A neutral vacancy on the O sublattice (site 1 of 5) in ZnTe$_2$V$_2$O$_{10}$ (space group P-1, #2) (30-atom simulation cell) was studied in r2SCAN, where its net spin magnetization integrated over the cell equals 2 μ_B. Within LDA, eta-Ti$_3$Cu$_3$O (remark: doubtful: it includes the strain energy of another functional's geometry) is found to have a ΔH$_f$ of -0.99 eV/atom. The (110) surface of Ni2AgCu5 (space group Pmm2) (8.3 Å film) was studied in r2SCAN, where its average DOS within approximately ±0.2 eV of the Fermi level equals 0.536 states/eV per atom. Within WC, neutral interstitial O in Ca$_2$Pt$_7$GaP$_3$ (space group I-4m2, #119) (26-atom simulation cell) is found to have an average DOS within approximately ±0.4 eV of the Fermi level of 0.343 states/eV per atom. A neutral vacancy on the Si sublattice (site 5 of 5) in Ru$_8$GeSi$_7$ (space group P4/mmm, #123) (32-atom simulation cell, with respect to the elemental phases) was studied in PET-OMat-S (machine-learned potential), where its defect formation enthalpy ΔH$_f$ equals 1.52 eV. Within GFN1-xTB (tight binding), a S-on-O substitution (site 1 of 9) in TiO (titanium(II) oxide) (space group Pm, #6) (site fraction 1/18) is found to have an average DOS within approximately ±0.4 eV of the Fermi level of 1.686 states/eV per atom. VPtS$_4$ (space group C2/m, #12) was studied in rVV10, where its average DOS within approximately ±0.4 eV of the Fermi level equals 0.411 states/eV per atom, its spin polarization around the Fermi energy equals 44.44 % and its largest local magnetic moment (spin contribution) equals 1.014 μ_B. Within HSE06, a neutral Se-on-Tl antisite (8-fold site) in Tl$_2$SiSe$_3$ (space group P-1, #2) (36-atom simulation cell, with respect to the elemental phases) (remark: doubtful: it includes the strain energy of another functional's geometry) is found to have a defect formation enthalpy ΔH$_f$ of 2.14 eV.